Simulation summary

When Cu in place of one W atom 3.1 Å below the W(100) surface is calculated with r2SCAN+rVV10 on rescaled rev-vdW-DF2 geometries (remark: the same calculation in rev-vdW-DF2 missed its lab check on pure metals), the substitutional energy of Cu at the W site (μ_Cu and μ_W from the pure solids) is 1.69 eV and the segregation energy relative to the equivalent site 4.6 Å below the surface (negative if this site is favored) is -0.08 eV.

When wurtzite GaN alloyed with Y at 8.33% of the cation sites ((0001) film at 0% biaxial strain, one quasi-random Ga44Y4N48 cell, lowest unconstrained path found for polarization reversal in 48 formula units) is calculated with HSE06 on r2SCAN+rVV10 geometries (remark: not checked against measurements), the transition-state energy for polarization switching, relative to the initial polar state is 93.1 meV per formula unit.

When Fe on Ga's site in alpha-Ga2O3 (R-3c) (with the pure elements as reservoirs) is calculated with r2SCAN with HSE06 band edges (remark: not checked against measurements), the formation energy for E$_F$ in the middle of the band gap is 1.27 eV and the stable charge state q at midgap E$_F$ is 0.00 e.

We ran PBEsol on randomly placed Al atoms on Ni sites in Ni$_2$Al$_3$ (P$\bar{3}$m1, #164) (6.0 per 100 lattice sites, or 15% of the Ni sites) and found that its r.m.s. atomic displacement √⟨u²⟩ relative to the lattice sites is 0.15 Å and its largest principal strain against the perfect crystal at equal volume (in any cell, uncertain by up to 2 points) is 0.6 %.

When the gas-phase reaction Si(NMe2)3(OSiH3) → Si(NMe2)2(OSiH3) + NMe2 is calculated with a collision-limit estimate on PBE0-D3(BJ) (remark: not checked against measurements), the upper bound on log10(k∞/s⁻¹) at 200 °C is -23.5, the upper bound on log10(k∞/s⁻¹) at 300 °C is -15.9 and the upper bound on log10(k∞/s⁻¹) at 400 °C is -10.6.

We ran r²SCAN on interstitial Ni in wurtzite GaN (P63mc) (in its lowest form at each charge) (remark: not checked against measurements) and found that its minimum principal component of the elastic dipole tensor, charge state +1, Fermi level at the valence band maximum (positive for expansion) is 14.0 eV, its middle of the three eigenvalues of the elastic dipole P, charge state q = +1, Fermi level pinned at the VBM, P > 0 for expansion is 14.6 eV and its largest principal value of the elastic dipole tensor in charge state +1 with the Fermi level at the VBM (positive for lattice expansion) is 16.2 eV.

We ran r2SCAN+rVV10 on H2O adsorbed on a full inhibitor layer of acetylacetone (enol) (bound by Hacac → C5H7O2* + ½ H2; 2.7 per nm²) on bare Cu(111) (1.48 nm² cell) (remark: includes a rearrangement of the surface) and found that its change in the surface-normal dipole moment per cell on adsorption, positive if its positive end is on the vacuum side is -0.04 e Å, its ΔΦ$_{ads}$ is 0.04 eV, its ZPVE contribution to the adsorption energy is 0.12 eV and its harmonic entropy change of adsorption, ΔS$_{ads}$(250 °C, 1 bar) is -162 J/(mol K).

When the (V$_{\mathrm{C}}$–O$_{\mathrm{C}}$) defect complex in cubic diamond (C) (charge -2, spin 1, about Cs symmetry, nucleus: C with 4 C at 1.53 to 1.55 Å, 2.43 Å from the atom with the most spin) is calculated with PBEsol on HSE06 geometries, the ¹³C Fermi contact term a is 12.4 MHz, the dipolar part of the ¹³C hyperfine interaction, (A∥ − A$_{iso}$)/2 is 1.73 MHz and the site spin magnetisation (Voronoi-cell integration) is 0.026 electrons.

We ran r2SCAN + T-matrix and Boltzmann transport on a Mo$_{\mathrm{Ga}}$ center in zinc-blende GaAs (F$\bar{4}$3m, #216) (charge -1, no free-carrier scattering, 1e20 defects/cm³) (remark: this method missed its lab check on dopants that give free carriers; the defect's scattering is probably a little low; the change in the bonds probably reaches beyond the atoms calculated) and found that its lattice contribution to thermal conductivity at 300 K including boundary scattering with L$_b$ = 20 nm is 6.50 W/m-K, its lattice contribution to thermal conductivity at 300 K including boundary scattering with L$_b$ = 100 nm is 14.1 W/m-K and its lattice contribution to thermal conductivity at 300 K including boundary scattering with L$_b$ = 1000 nm is 25.9 W/m-K.

We ran PBEsol + Boltzmann transport on Ni$_2$ZnGe (Fm$\bar{3}$m, #225) (remark: the same calculation in r2SCAN missed its lab check; the mean free path is too short for Boltzmann transport to be reliable) and found that its electron-phonon resistivity ρ$_e$-ph at T = 295 K is 16.5 μΩ·cm, its electron-phonon resistivity ρ$_e$-ph at T = 373 K is 21.1 μΩ·cm and its electron-phonon resistivity ρ$_e$-ph at T = 673 K is 38.2 μΩ·cm.

When N trapped at a vacancy of Si in NiSi (Pnma) (N next to 2 Si and 2 Ni, one Ni atom moved from its own site to a site of Si, including the vacancy's formation, N taken from N2 gas, removed Si referred to the pure element) is calculated with r²SCAN (remark: not checked against measurements), the heat of solution without zero-point correction is 2.87 eV and the heat of solution with zero-point correction is 2.91 eV.

When the reaction HfI4 → HfI3* + I* on native oxide of molybdenum, modeled as amorphous MoO$_3$ with 4.1 OH per nm² (1.46 nm² cell) is calculated with optB88-vdW//r2SCAN+rVV10 (remark: not checked against measurements; one patch of a glass that a learned potential made; the path is probably at a poor site), the reaction energy before product desorption, relative to the separated reactants is -1.41 eV.

We ran r2SCAN ΔSCF on r2SCAN+rVV10 geometries on an F atom (in F3Si; bonded to Si; one of 2 alike) of reacted SiF4 (split into F3Si (on Al and N) and F (on Al)) on bare AlN(10-10) (coverage 1.08 per nm²) (remark: not checked against measurements; other products may be lower) and found that its F 1s binding energy shift relative to F bonded to Si in gas-phase SiF$_4$ is -2.43 eV, its ΔBE_initial(F 1s) vs. F bonded to Si in SiF$_4$(g) is -0.81 eV and its F 1s final-state shift (screening part only) vs. Si-bonded F in SiF$_4$(g) is -1.62 eV.

When the [In(OH)$_3$-OSi(OH)$_3$]⁻ + HF$_2$⁻ reaction (In–O bond cleavage, aqueous, cluster model of In silicate) (3 further explicit waters, etchant at 1 mol/L, a path on which the metal first binds the new group) is calculated with PBE0-D3(BJ)/SMD//B3LYP-D4 (remark: this method missed its lab check; continuum solvation is poor at so high a charge; the metal has fewer neighbors than in many solids, so may react far more easily than its film; the metal may hold too few waters; ωB97M-V's barriers on metals are below measured ones; forms with a further bridge, which can be much lower, were left out), the effective activation Gibbs energy at 25 °C (maximum rise above the lowest preceding minimum, reactants included) is 17.9 kJ/mol and the log10(k$_{Eyring}$/s⁻¹) per bond at 25 °C with 1 mol/L etchant is 9.7.

When LaCo$_2$B$_2$ (I4/mmm, #139) (r2SCAN structure) is calculated with HSE06, the specific Sharvin conductance, (001) plane is 0.539 ×10¹⁵ S/m², the specific Sharvin conductance, (100) plane is 0.429 ×10¹⁵ S/m², the specific Sharvin conductance, (110) plane is 0.453 ×10¹⁵ S/m², the specific Sharvin conductance, (101) plane is 0.441 ×10¹⁵ S/m² and the specific Sharvin conductance, (111) plane is 0.460 ×10¹⁵ S/m².

When C on As's site in CuAu-I ordered InGaAs2 (P-4m2) (In and Ga in alternate (001) planes (the real alloy is mostly random), charge -1, atom: In with 1 C at 2.26 Å and 3 As at 2.66 to 2.69 Å, 2.3 Å from the defect) is calculated with r2SCAN ΔSCF (remark: such values missed their lab check, which had only other elements; one k-point can split like atoms by about 0.3 eV), the In 3d core-level shift relative to the perfect crystal is -0.30 eV, the initial-state contribution to the In 3d core-level shift relative to the perfect crystal is -0.35 eV and the core-hole screening component of the indium 3d XPS chemical shift vs. the defect-free crystal is 0.05 eV.